We ran DFT-PBEsol on a neutral Ga-on-Al antisite in Mg6GaAl (P4/mmm) (64-atom cell, from the pure elements) and found that its formation energy is -0.4 eV.